{"formula": "AgCuS", "sg": "Pnma", "case": "Ag migration by the interstitial mechanism, charge: 1, path: the easiest that leads in all three directions", "xc": "r2SCAN on a learned potential's paths", "migration barrier in all three directions [eV]": 0.67}
{"formula": "MnP2S6", "sg": "C2", "xc": "r2SCAN+rVV10", "layer net moment [μB per formula unit]": 3, "layer thickness between outermost nuclei [Å]": 3.14, "layer strain when freed [%]": 0.0, "layer spacing in the crystal [Å]": 6.38, "shortest contact between layers [Å]": 3.70}
{"formula": "Zn2TeSe", "sg": "P-4m2", "case": "point defect Al_Zn", "xc": "r2SCAN+rVV10 with HSE06 band edges", "transition level above valence band (+1/0) [eV]": 1.97, "transition level below conduction band (+1/0) [eV]": 0.02}
{"formula": "Ge(TeO3)2", "sg": "P2_1/c", "case": "point defect F_O, 4e Wyckoff site, (x, y, z) = (0.27, 0.71, 0.59)", "xc": "r2SCAN with HSE06 band edges", "emission width at 300 K (hole capture at charge 0) [eV]": 0.70}